Calculated properties

A Zn atom (bonded to 4 O; 2.50 Å from the defect) at interstitial H (charge -1; as a hydroxyl; nearest metals Zn at 2.4 Å, Zn at 2.5 Å, Zn at 2.6 Å, Zn at 2.8 Å and In at 3.3 Å) in amorphous In-Zn-O with In:Zn = 1:1 was studied in r2SCAN (remark: such values missed their lab check; a learned potential made the glass; it may ionize in a larger cell; metals trap two of the electrons, and in HSE06 such forms are almost never as stable as charge +1), where its quadrupole coupling C_Q of ⁶⁷Zn equals 14.0 MHz and its field-gradient asymmetry η equals 0.50.
a single Ir adatom on Ag(111) under 3% of biaxial tension was studied in r2SCAN+rVV10 (remark: not checked against measurements; functionals disagree on its spin), where its hopping diffusion barrier in the easiest direction equals 0.030 eV.
Within HSE06, the chlorine-fluorine pair (Cl(O)–F(i)) in monoclinic ZrO2 in P21/c (charge -1, spin 1/2, on the O site with 3 Zr at a mean 2.09 Å, about C1 symmetry, nucleus: O with 4 Zr at 2.13 to 2.23 Å, 2.17 Å from the atom with the most spin) is found to have an isotropic ¹⁷O hyperfine coupling a of 0.92 MHz, an axial ¹⁷O hyperfine coupling b (A∥ = a + 2b) of -2.99 MHz, a quadrupole coupling eQVzz/h of ¹⁷O of -0.89 MHz, a field-gradient asymmetry η of 0.62, a net spin on the atom (in its Voronoi cell) of 0.037 electrons and a net p spin on the atom (in its PAW sphere) of 0.003 electrons.
Within r2SCAN+rVV10, the reaction Mg* + 2 F* + 2 C2H6(g) → Mg vacancy + Mg(C2H5)2(g) + 2 HF(g) at a top Mg atom (originally bonded to 5 F) on MgF2(110) (1.58 nm^2 surface supercell) (remark: this method missed its lab check on which materials etch) is found to have an overall reaction energy per atom removed of 10.83 eV.
Within r2SCAN, interstitial F in amorphous InGaZnO4 of low density (4.75 g/cm³) (mean over sites) (remark: a learned potential made the glass; not checked against measurements; a lower hop is often missed; one hop doesn't show how mobile it is) is found to have a lowest single-hop barrier (charge -1, F moves to another place) of 0.88 eV.
Within r2SCAN+rVV10 with HSE06 band edges, gold at the aluminum position (Au(Al)) in Al4Sb3As in P-43m (atomically ordered alloy, growth limit most favourable to defect formation, gold and aluminum chemical potentials of -0.42 and -0.48 eV, respectively, measured from the elements) (remark: not checked against measurements) is found to have a formation energy with Fermi level at valence band top (charge 0) of 2.03 eV, a formation energy with Fermi level at valence band top (charge -1) of 2.57 eV, a formation energy with Fermi level at valence band top (charge -2) of 3.59 eV and a formation energy with Fermi level in mid gap of 1.86 eV.
Within rev-vdW-DF2, Zr(C2H4)I3(ads) → ZrI3(ads) + C2H4(ads) on Al-terminated ZrAl3-type ZrAl3(110) (remark: this method missed its lab check; no saddle was found on the path) is found to have an energy of the proposed path's top above the adsorbed reactant of 0.59 eV.
Within r2SCAN, Pt on Mg's site in MgZn3Se4 in P-43m (an ordered alloy) (remark: this charge state isn't settled) is found to have a Bader charge of the Pt atom (defect charge +2) of 0.19 e and a Bader charge of the Pt atom (defect charge +1) of 0.19 e.
Within r2SCAN, an O atom (bonded to 2 In and 1 Zn; to 3 In and 1 Zn without the defect; 3.00 Å from the defect) at interstitial H (charge +1; as a hydroxyl; nearest metals In at 2.6 Å, In at 2.6 Å, Zn at 2.7 Å, In at 2.8 Å and In at 3.3 Å) in amorphous In-Ga-Zn-O (In:Ga:Zn = 10:1:1) (remark: such values missed their lab check; a learned potential made the glass) is found to have a quadrupole coupling C_Q of ¹⁷O of 4.50 MHz and a field-gradient asymmetry η of 0.30.
Hafnium at the magnesium position (Hf(Mg)) in MgO in Fm-3m (charge 0, spin 1, about C2h symmetry, nucleus: Mg with 6 O at 2.10 to 2.18 Å, 2.95 Å from the atom with the most spin, mean of 2 alike) was studied in r2SCAN on HSE06 geometries (remark: the isotropic part lacks core polarization), where its isotropic ²⁵Mg hyperfine coupling a equals -2.90 MHz and its axial ²⁵Mg hyperfine coupling b (A∥ = a + 2b) equals -0.35 MHz.
Within rev-vdW-DF2, the dissociation of Pt(acac)2* into Pt(CH3C(O)CHC(CH2)O)(acac)* and H* on the Pt(111) surface (acac: acetylacetonate) (remark: this method missed its lab check) is found to have an activation barrier from the adsorbed reactant of 0.69 eV and an energy of the transition state relative to the gas-phase reactant of -1.77 eV.
the reaction Ir(hfac)(CO)2* → Ir(hfac)(CO)* + CO* on Ir(211) precovered with 7.7 NH per nm² (1.82 nm² cell, hfac: hexafluoroacetylacetonate) was studied in r2SCAN+rVV10//rev-vdW-DF2 (remark: the same calculation in rev-vdW-DF2 missed its lab check on clean surfaces' barriers; the top lies below the separated reactants or products), where its energy of the transition state relative to the gas-phase reactant equals -2.21 eV.
Within PBEsol with a finer k-mesh on r2SCAN+rVV10 geometries, a shorted metal-ferroelectric-metal structure of Pca2_1 Hf0.5Zr0.5O2(001) with Mo(110) as top and bottom electrodes (8 cation planes thick, ordered alloy, bcc Mo strained to fit the film, abrupt single-domain model, polarization counted from cubic fluorite, with Sr in place of all the outermost cations and 1 O removed for each outermost cation at its top interface, polarized toward the top interface) (remark: the same calculation in HSE06 missed its lab check; the film became distorted at an interface) is found to have an electron barrier (interface that the polarization points away from) of 1.67 eV, an electron barrier (interface that the polarization points toward) of 2.29 eV, a hole barrier (interface that the polarization points away from) of 2.41 eV and a hole barrier (interface that the polarization points toward) of 1.79 eV.
gaseous CF2=CFCH=CH2 (name: 1,1,2-trifluoro-1,3-butadiene) was studied in binary-encounter-Bethe (BEB) theory on G0W0 levels//ωB97X-D3(BJ) (remark: not checked against measurements), where its electron energy at the peak of the ionization cross section equals 95 eV.
the gas-phase dissociative ionization e⁻ + Rh(CO)(PMe3) → Rh(CO) + PMe3⁺ + 2 e⁻ was studied in CCSD(T)//ωB97X-D3(BJ) (remark: not checked against measurements), where its thermochemical threshold energy at 0 K equals 9.75 eV.
Within PBEsol on HSE06 geometries, silver at the silicon position (Ag(Si)) in beta-Si3N4 (charge 0, spin 3/2, about Cs symmetry, nucleus: Si with 4 N at 1.72 to 1.73 Å, 1.73 Å from the atom with the most spin, the lower in axial coupling's size of 2 such) (remark: the isotropic part lacks core polarization) is found to have an isotropic ²⁹Si hyperfine coupling a of 4.51 MHz and an axial ²⁹Si hyperfine coupling b (A∥ = a + 2b) of -0.41 MHz.
Within r2SCAN, the beryllium-vacancy pair (Be(Ga)–V(N)) in wurtzite GaN in P63mc (net charge 0 e) (remark: the vacancy's electrons may be shared out unevenly) is found to have a Bader charge of N (mean over 3 atoms 2.2 Å from the defect's centre) of -1.80 e, a Bader charge of Ga (mean over 3 atoms 2.5 Å from the defect's centre) of 1.21 e, a Bader charge of N (one atom 3.3 Å from the defect's centre) of -1.60 e, a Bader charge of N (mean over 4 atoms 3.4 Å from the defect's centre) of -1.60 e, a Bader charge of Ga (mean over 3 atoms 3.8 Å from the defect's centre) of 1.60 e and a Bader charge of N (one atom 4.0 Å from the defect's centre) of -1.62 e.
Within harmonic transition-state theory on r2SCAN+rVV10//rev-vdW-DF2, the reaction cyclo[CH(SiCl)CHCHCHCH]* → (Cp)* + SiCl* on Si-terminated HfSi(210) (axes b < c < a) (remark: the same calculation in rev-vdW-DF2 missed its lab check on barriers; the saddle has no imaginary mode on a rigid slab) is found to have a log10 of the forward rate constant in s⁻¹ (200 °C) of 5.2, a log10 of the forward rate constant in s⁻¹ (300 °C) of 6.4, a log10 of the forward rate constant in s⁻¹ (400 °C) of 7.3 and a log10 of the backward rate constant in s⁻¹ (300 °C, per site at unit coverages) of 5.4.
A freestanding 3.14-nm-thick (001)-oriented thin film of IrSi in Pnma (40-atomic-layer slab, Si-terminated on both sides, unrelaxed spacing of 0.89 Å to the subsurface Ir layer) was studied in RPBE on rescaled r2SCAN geometries (remark: this method missed its lab check on elements' work functions), where its work function equals 4.70 eV.
An ordered monolayer of the carboxylic acid C8H8O2 (R-COOH → RCOO* + H*, R = benzyl, H* on a surface anion) on adsorbate-free rutile-type SnO2(110) (4.66 molecules per square nanometre, with 2 in the computational cell) was studied in r2SCAN+rVV10 on rev-vdW-DF2 geometries (remark: not checked against measurements; sensitive to the slab's thickness; not every molecule is bonded to the surface; protons moved, so the layer isn't quite the equation's product), where its reaction energy per molecule (from the uncoated surface and the gas, negative if favourable) equals -2.41 eV.
a bilayer of ZrSSe (Se-Zr-S from the bottom) on ZrSe2 in AbC AcB stacking (sites lettered from the bottom, anions in capitals, strained to a common lattice) was studied in rev-vdW-DF2 (remark: not checked against measurements), where its electrostatic potential step (vacuum above minus below) equals 140.2 mV, its interlayer shear mode of rigid layers equals 15.0 cm-1 and its interlayer breathing mode of rigid layers equals 34.2 cm-1.
Within r2SCAN+rVV10, one Ar atom in Sc2O3 glass (saddle-point configuration at one amorphous cell's bottleneck, nearest atom 1.19 Å from the bottleneck center in the gas-free matrix, minimum penetrant–matrix distance Ar–Sc 2.52 Å) (remark: a learned potential made the glass; bonds of the glass change; what the saddle joins is unconfirmed; a lower path may be missing; the top is approximate, as no saddle converged) is found to have a Bader charge of Ar of -0.05 e, a largest displacement of an atom of the glass of 2.11 Å and a strain energy of the glass of 3.54 eV.
Within G0W0@ωB97X-D3(BJ)//ωB97X-D3(BJ), gaseous MnCp(CO)(CNMe) (name: carbonyl(cyclopentadienyl)(methyl isocyanide)manganese) (remark: not checked against measurements; a ground state's spin is unsure) is found to have a binding energy of occupied level 19 (counted from the highest, with levels of like energy grouped) of 17.6 eV, a binding energy of occupied level 20 (counted from the highest, with levels of like energy grouped) of 17.6 eV, a binding energy of occupied level 21 (counted from the highest, with levels of like energy grouped) of 18.8 eV, a binding energy of occupied level 22 (counted from the highest, with levels of like energy grouped) of 22.1 eV, a binding energy of occupied level 23 (counted from the highest, with levels of like energy grouped) of 25.2 eV and a binding energy of occupied level 24 (counted from the highest, with levels of like energy grouped) of 26.6 eV.
an isolated Zn adatom at the B-type step (triangular microfacet) on Ru(0001) was studied in RPBE (remark: the same calculation in r2SCAN+rVV10 missed its lab check on metal adatoms), where its adsorption energy at the step's foot, from the free atom (negative if bound) equals -1.591 eV.
a freestanding (001)-oriented Hf0.5Zr0.5O2 thin film 6 cation layers thick, cut from the ferroelectric orthorhombic Pca2_1 phase (polar axis c, Hf and Zr in alternate planes, 1×2 cell, with 2 × (OH⁻ added on the positive face and H⁺ added on the negative face), doped with 1 Ta for Hf and 1 N for O per 53 Å² cell, dopants in the outermost cation layer at the polarization's negative face) was studied in r2SCAN+rVV10 (remark: not checked against measurements; sensitive to the arrangement of H), where its change on doping in the vacuum-level step (polarization's positive face minus polarization's negative face) equals -1.04 eV.
The tantalum interstitial (Ta(i)) in cristobalite-like GeSe2 in I-42d was studied in HSE06 (remark: a lower state may be missing; a charge may not be stable; a further charge may be stable; this method missed its lab check), where its highest stable charge equals 3 e and its lowest stable charge equals -3 e.
Within PBEsol on r2SCAN geometries, Mg solute in ZrC in Fm-3m (chemical potentials bounded by the elemental phases or spontaneous vacancy formation, competing compounds not considered) (remark: the same calculation in r2SCAN missed its lab check; this route is in doubt) is found to have an equilibrium activation energy of diffusion by Zr vacancies, from its most stable site (Zr-rich) of 11.18 eV and an equilibrium activation energy of diffusion by Zr vacancies, from its most stable site (C-rich) of 10.21 eV.
Si3Ge (space group P-4m2) in which V replaces 2.08% of the Si atoms (7.5×10²⁰ cm⁻³) (ordered alloy host, neutral periodic dopants, site surrounded by 2 Si and 2 Ge, undoped r2SCAN lattice kept, Wyckoff site symmetry mm2, no SOC) was studied in LAK on r2SCAN geometries (remark: not checked against measurements; another form is close in energy, and other methods may prefer it), where its shift of the valence band edge on doping (aligned at the host's cores) equals -0.158 eV, its spectral weight kept by the valence band edge equals 81 %, its share of the valence band edge on V equals 13 %, its spin splitting of the valence band edge (minority minus majority) equals 0.124 eV, its shift of the conduction band edge on doping (aligned at the host's cores) equals 0.056 eV and its spectral weight kept by the conduction band edge equals 84 %.
thermal ALD of TiSi on Si-terminated TiSi(210) (axes b < c < a) from TiCpCl3, then SiH3N(CH3)2 (doses: 10 Pa for 2 s then 100 Pa for 10 s, with 5 s purges) was studied in a mean-field microkinetic model on rev-vdW-DF2 (worse than guessing on published processes) (remark: this model missed its lab check; the model has no sink for the precursor's carbon, so any that stays limits growth; some by-products' volatility is assumed; no growth of TiSi, with solid SiC favoured; that may be false, as this functional puts deposition too far uphill), where its net Si growth per cycle (200 °C) equals 0.00 atoms/nm² and its net Ti growth per cycle (200 °C) equals 0.00 atoms/nm².
Within r2SCAN+rVV10, a surface O atom (bonded to Ti, and to Mg of the adsorbate; 0.3 Å below the adsorbate-free surface's top heavy atom) beside the adsorbed product of the step O-H* + MgCp2 → O-Mg(C5H5)* + CpH on hydroxylated anatase TiO2(001) slab with 4.7 terminally bound OH per nm² of surface (at a coverage of 0.78/nm²) (remark: the real surface's full reconstruction is left out; the product may have lower forms) is found to have a bond length O-Ti of 1.68 Å and a bond length O-Mg (to the adsorbate) of 1.96 Å.
The recoil ejection of S2MoF3 from the surface of MoS2 monolayer after addition of F at an areal density of 2.9 per square nanometre (T = 0 K, supercell area 1.40 nm², one trajectory following a 4.113 eV outward normal recoil of the whole S2MoF3 species, with its S atom 3.93 Å deeper than the topmost atom and 2 S–Mo bonds to the surface) was studied in r2SCAN molecular dynamics, where its greatest force pulling the S2MoF3 back equals 2.28 eV/Å, its rise of the S2MoF3 at the greatest force equals 0.980 Å, its angle of its flight from the normal (as the S2MoF3 comes clear) equals 13 degrees, its kinetic energy of its lateral motion (as the S2MoF3 comes clear) equals 0.03 eV, its kinetic energy of its rotation and vibration (as the S2MoF3 comes clear) equals 0.29 eV and its kinetic energy of the slab (as the S2MoF3 comes clear) equals 0.58 eV.
Within PBE0-D3(BJ)//ωB97X-D3(BJ) (ωB97X-V for some structures), the gas-phase ligand exchange CoCp2 + Al(CH3)3 → Co(CH3)Cp + Al(CH3)2Cp (remark: not checked against measurements; spin-contaminated) is found to have a transition-state enthalpy at 298 K (relative to the separated reactants, doublet path, step 2 of 2) of 61.8 kJ/mol.